Calculated properties

- HfVCo4 (space group F-43m, No. 216): r²SCAN nearest-neighbour spacing d(Co–Co) 2.38 Å, nearest-neighbour bond length d(Hf–Co) 2.80 Å, nearest-neighbour bond length d(V–Co) 2.80 Å
- BaSrPdSi3 (space group Fmmm, No. 69): r²SCAN nearest-neighbour spacing d(Si–Si) 2.35 Å, nearest-neighbour bond length d(Pd–Si) 2.45 Å, nearest-neighbour bond length d(Sr–Si) 3.38 Å, nearest-neighbour bond length d(Ba–Pd) 3.41 Å
- Sm2SiAt2 (space group R-3m, No. 166): r²SCAN+rVV10 nearest-neighbour bond length d(Sm–Si) 2.95 Å, nearest-neighbour bond length d(Sm–At) 3.28 Å
- Na2ZnInF8 (space group P2/m, No. 10): r²SCAN nearest-neighbour bond length d(Zn–F) 1.83 Å, nearest-neighbour bond length d(In–F) 2.01 Å, nearest-neighbour bond length d(Na–F) 2.20 Å
- C9H9N3O2 (space group P-1, No. 2): r²SCAN+rVV10 nearest-neighbour bond length d(C–H) 1.08 Å, nearest-neighbour bond length d(O–N) 1.23 Å, nearest-neighbour bond length d(C–N) 1.35 Å, nearest-neighbour spacing d(N–N) 1.35 Å, nearest-neighbour spacing d(C–C) 1.37 Å
- NiIn2SnTe (space group P4/mmm, No. 123): r²SCAN+rVV10 nearest-neighbour bond length d(Ni–Sn) 2.45 Å, nearest-neighbour bond length d(Ni–In) 2.51 Å, nearest-neighbour bond length d(In–Te) 3.51 Å
- KH2PO4 (space group P2_1/c, No. 14): r²SCAN nearest-neighbour bond length d(H–O) 1.03 Å, nearest-neighbour bond length d(P–O) 1.51 Å, nearest-neighbour bond length d(K–O) 2.70 Å
- Sc4In5Ga2 (space group P2/m, No. 10): r²SCAN nearest-neighbour spacing d(Ga–Ga) 2.58 Å, nearest-neighbour bond length d(In–Ga) 2.86 Å, nearest-neighbour bond length d(Sc–Ga) 2.87 Å, nearest-neighbour spacing d(In–In) 2.99 Å
- CsK2OsO4 (space group I-4m2): r²SCAN nearest-neighbour bond length d(Os–O) 1.84 Å, nearest-neighbour bond length d(K–O) 2.71 Å, nearest-neighbour bond length d(Cs–O) 3.01 Å
- BaPd3Au2 (space group P6/mmm, No. 191): r²SCAN nearest-neighbour bond length d(Pd–Au) 2.75 Å, nearest-neighbour bond length d(Ba–Au) 3.27 Å
- Ag2InBr8 (space group C2/m, No. 12): r²SCAN+rVV10 nearest-neighbour spacing d(Br–Br) 2.36 Å, nearest-neighbour bond length d(Ag–Br) 2.62 Å, nearest-neighbour bond length d(In–Br) 2.65 Å
- FePdAu (space group Cmcm, No. 63): r²SCAN nearest-neighbour bond length d(Fe–Pd) 2.64 Å, nearest-neighbour spacing d(Au–Au) 2.76 Å
- LiSrAgGeS4 (space group I-4, No. 82): r²SCAN nearest-neighbour bond length d(Ge–S) 2.22 Å, nearest-neighbour bond length d(Li–S) 2.45 Å, nearest-neighbour bond length d(Ag–S) 2.59 Å, nearest-neighbour bond length d(Sr–S) 3.16 Å
- SrBr2·2H2O (space group C2/m, No. 12): r²SCAN+rVV10 nearest-neighbour bond length d(O–H) 0.97 Å, nearest-neighbour bond length d(H–Br) 2.37 Å, nearest-neighbour bond length d(Sr–O) 2.47 Å
- La5Sn2NTe (space group P4/mmm): r²SCAN+rVV10 nearest-neighbour bond length d(La–N) 2.44 Å, nearest-neighbour bond length d(La–Te) 3.13 Å, nearest-neighbour bond length d(La–Sn) 3.41 Å
- KPaSe2S (space group P4/mmm): r²SCAN+rVV10 nearest-neighbour bond length d(Pa–S) 2.60 Å, nearest-neighbour bond length d(Pa–Se) 2.74 Å, nearest-neighbour bond length d(K–Se) 3.77 Å
- TaMoFe4 (space group F-43m, No. 216): r²SCAN nearest-neighbour spacing d(Fe–Fe) 2.40 Å, nearest-neighbour bond length d(Mo–Fe) 2.83 Å, nearest-neighbour bond length d(Ta–Fe) 2.83 Å
- BaNiIn3 (space group I4mm): r²SCAN nearest-neighbour bond length d(Ni–In) 2.58 Å, nearest-neighbour bond length d(Ba–In) 3.52 Å
- RaSbO2At (space group Cmcm, No. 63): r²SCAN+rVV10 nearest-neighbour bond length d(Sb–O) 2.11 Å, nearest-neighbour bond length d(Ra–O) 2.80 Å, nearest-neighbour bond length d(Ra–At) 3.62 Å
- Hf4IrAg (space group P4/mmm, No. 123): r²SCAN nearest-neighbour bond length d(Hf–Ir) 2.83 Å, nearest-neighbour bond length d(Hf–Ag) 3.00 Å
- Sr2PdCu3Sb4 (space group P-4m2): r²SCAN nearest-neighbour bond length d(Cu–Sb) 2.57 Å, nearest-neighbour bond length d(Pd–Sb) 2.69 Å, nearest-neighbour bond length d(Sr–Pd) 3.43 Å
- Hf4NiCuP2 (space group Pm, No. 6): r²SCAN nearest-neighbour bond length d(Ni–P) 2.28 Å, nearest-neighbour bond length d(Cu–P) 2.31 Å, nearest-neighbour bond length d(Hf–Ni) 2.66 Å, nearest-neighbour bond length d(Hf–P) 2.66 Å
- NpAl3 (space group Pm-3m, No. 221): r²SCAN nearest-neighbour bond length d(Np–Al) 3.02 Å
- Sr2LaNpO6 (space group P2_1/c, No. 14): r²SCAN+U nearest-neighbour bond length d(Np–O) 2.12 Å, nearest-neighbour bond length d(La–O) 2.40 Å, nearest-neighbour bond length d(Sr–O) 2.48 Å